First-principles data

At the PET-OMat-S (machine-learned potential) level, NbMoAl₁₀ (P312, No. 149) shows a ΔEf of -0.2 eV atom⁻¹.
According to hybrid DFT (HSE06), HfWS₃Se (P3m1, No. 156) (keeping the ReWS₃Se lattice) has a theoretical bandgap energy of 0.0 eV.
According to rigid-ion Morse (force field), MgZn₂O₃ (Cm, No. 8) has an energy per atom referenced to the Cmc21-ordered phase with 33% unlike pairs of 0.340 meV/atom.
At the GW (G0W0@PBEsol) level, RbLiSO (P3m1, No. 156) shows a theoretical bandgap energy of 2.8 eV.
According to DFT (PBEsol), MgCdSn2O6 (R3) has an average electron effective mass of 0.21 m₀.
According to SevenNet-l3i5 (machine-learned potential), SrFeCO2 (P4/mmm) has a minimum optical phonon frequency ω_min at the Γ point (imaginary modes negative) of -290.4 1/cm.
According to DFT (r2SCAN), Ba₃TaTi₂O₉ (P4/mmm, No. 123) (+2% biaxial strain parallel to (001), zero out-of-plane strain) has a mean distance to the closest neighbouring atom of 2.177 Å, a shortest Ta nearest-neighbour distance of 1.987 Å and a longest Ta bond length in the first coordination shell of 2.057 Å.
According to PET-MAD-S 1.6 (machine-learned potential), SrCdAsBr (Pmm2, No. 25) has a ΔEf of -1.1 eV atom⁻¹.
At the DFT (PBEsol) level, wurtzite AlP (P6₃mc, No. 186) shows a speed of sound (shear waves, polycrystal) of 4.330 km/s and a Debye temperature (elastic) of 525.3 K. Experiment gives AlP (F-43m) a Debye temperature of 687 K (300 K).
At the HSE06@PBE level, ZnSnO2 (P21/m) shows a theoretical lowest direct bandgap of 2.190 eV.
At the DFT (PBEsol) level, SnGa₄Se₇ (Pc, No. 7) (ε_[001] = +0.5%, uniaxial) (remark: doubtful) shows a mh* (harmonic average over directions) of 1.372 m₀.
According to DFT (PBEsol), GeSiO₄ (C2, No. 5) has an average volume per atom of 17 A^3/atom.